* Ta3ScO9 (C2/c, #15): r²SCAN ΔHf -3.06 eV/atom
* MnSb2O6 (P-31m, #162): r2SCAN+rVV10 ΔHf -1.71 eV/atom